{"formula": "NaBa2O6Br", "sg": "Fm-3m, #225", "xc": "PBE0", "calculated direct band gap [eV]": 3.289}
{"formula": "Mg4Sn3GeSb8", "sg": "P1, #1", "xc": "PET-MAD-S 1.6 (machine-learned potential)", "remark": "without LO-TO splitting", "highest Γ-point phonon frequency [cm⁻¹]": 266}
{"formula": "MgHgSe2", "sg": "R3m, #160", "xc": "hybrid DFT (HSE06)", "calculated VBM–CBM gap [eV]": 1.11}
{"formula": "CsK3S2", "sg": "P-4m2, #115", "xc": "DD-r2SCANH", "calculated direct band gap [eV]": 4.341}
{"formula": "Hf4Mn", "sg": "I4/m", "xc": "hybrid DFT (HSE06)", "calculated VBM–CBM gap [eV]": 0.00}
{"formula": "Sc3InN4", "sg": "Pm-3m", "case": "-1% biaxial strain in the (001) plane", "xc": "DFT-PBEsol", "lowest zone-center optical phonon frequency (negative if imaginary) [cm⁻¹]": 154.9}
{"formula": "δ-NbNi3", "case": "+1.5% [010]/[100] shear strain", "xc": "BEEF-vdW", "calculated VBM–CBM gap [eV]": 0.00}
{"formula": "Ge2SnO4", "sg": "C2/m, #12", "xc": "r2SCANh", "calculated VBM–CBM gap [eV]": 2.56}